DFT results

| Crystal | System | Method | Remark | Result |
|---|---|---|---|---|
| gaseous IrMeF2 | name: difluoro(methyl)iridium | r2SCAN-D4//ωB97X-D3(BJ) | not checked against measurements | vertical ionization energy 9.70 eV; adiabatic ionization energy 9.64 eV; vertical electron affinity 1.67 eV; adiabatic electron affinity 2.00 eV; anion vertical detachment energy 2.25 eV |
| copper interstitial in amorphous TeO2 | in the 0 charge state, mean over the most stable site of each cell | DD-PBE0 on r2SCAN geometries | not checked against measurements; a learned potential made the glass | solution energy (against a free Cu atom) -2.13 eV |